* Pnnm PtO2(010) on Imma Zn2SnO4(100) [spinel (110)]: r2SCAN+rVV10 with HSE06 band edges valence band offset (PtO$_2$ relative to Zn$_2$SnO$_4$) -0.159 eV, conduction band offset (PtO$_2$ relative to Zn$_2$SnO$_4$) -0.862 eV